Calculated properties

Cd2HgTe3 (Cc), (010) surface, 6.9 Å film / r²SCAN / calculated smallest direct gap 1.572 eV
Zn3MgBa2Si4 (P-4m2) / HSE06 / formation energy -0.28 eV/atom
La8PdSn2 (C2/m), (001) surface, 6.4 Å film / HSE06 / work function 3.06 eV
Al5Cu2Ru2Ni (Cm) / revTPSS (remark: doubtful: it includes the strain energy of another functional's geometry) / formation energy -0.31 eV/atom
LiKS, (100)-oriented film, thickness t ≈ 13 Å / HSE06 / ionization potential 4.66 eV
InPd4Y5 (P4/mmm) / HSE06 (remark: doubtful: it includes the strain energy of another functional's geometry) / formation energy -0.94 eV/atom
GaZn3O4 (I-42m) / r²SCAN+D4 / density of states within about 0.4 eV of the Fermi level 0.100 states/eV per atom
Fe2Co5Ni3 (P3m1) / vdW-DF-C09 (remark: doubtful: it includes the strain energy of another functional's geometry) / formation energy 0.03 eV/atom
Ni4Mn (C2/m) / PBEsol / volume 10.3 Å³/atom
Cu3Pd13 (Amm2), Pt_Pd (site 3 of 7), 1 of 26 replaced / r²SCAN / density of states within about 0.4 eV of the Fermi level 1.364 states/eV per atom
Cu5Ni2Co3 (P3m1) / optB88-vdW / density of states within about 0.4 eV of the Fermi level 0.756 states/eV per atom / spin polarisation near the Fermi level -50.35 % / largest spin moment on one atom 1.631 μB
BiSb3Te6 (Imm2), (100) facet, 8.7 Å thick / PBEsol (remark: doubtful: the cells may differ in a second way, such as a distortion that only some of them made, so their differences needn't come from the stated change) / surface energy 0.23 J/m2